Formula; Symmetry; System; Method; E_vac − E_VBM [eV]
LuGaO3; R3c; (11-20) surface, 10.8 Å film; GGA-PBE; 6.5
Ga6PAs5; Cm; (010) surface, 18.2 Å film; HSE06@PBE; 5.3